DFT results

r2SCAN meta-GGA predicts that Ba2AlBiO6 (No. 225) has an average volume per atom of 13.4 Å³/atom.
GGA-PBEsol predicts that a (110) slab of SnSeTe (No. 12) (film 15.1 angstroms in thickness) has a near-Fermi-level density of states (DOS, window half-width ≈ 0.2 eV) of 0.406 states/eV per atom.
BLYP predicts that Pb(Al) in ZrNiCuAl (No. 216) (1 out of 8) (remark: doubtful: it includes the strain energy of another functional's geometry) has a substitution energy E_sub of 1.91 eV.
DD-RSH-CAM gives monoclinic InVO4 (C2/m) a theoretical largest Eg near the Fermi energy of 6.461 eV and a theoretical HOMO-LUMO gap of 6.461 eV.
r2SCAN meta-GGA predicts that the (11-20) surface of HfTeH2 (R3m) (5.3 Å film) has an ionisation energy of 5.12 eV.
r2SCAN meta-GGA gives Nb2Co2Cu (No. 127) a near-Fermi-level density of states (DOS, window half-width ≈ 0.4 eV) of 0.791 states/eV per atom, a G_VRH of 68.24 GPa, an E_VRH of 184.2 GPa, a second-order elastic constant C11 of 260.7 GPa, a second-order elastic constant C12 of 156.4 GPa and a second-order elastic constant C13 of 182.1 GPa.
HSE06 hybrid DFT predicts that the (11-20) surface of Ta4SnC2P (P-6m2) (4.9 Å film) has a theoretical electronic band gap of 0.00 eV.
r2SCAN meta-GGA predicts that a (101) slab of Hf4NbZn5 (No. 123) (film 13.0 angstroms in thickness) has an average nearest-neighbor distance of 2.792 angstrom, a film thickness t from the outermost nuclear positions of 12.71 angstrom and a shortest interatomic contact of 2.731 angstrom.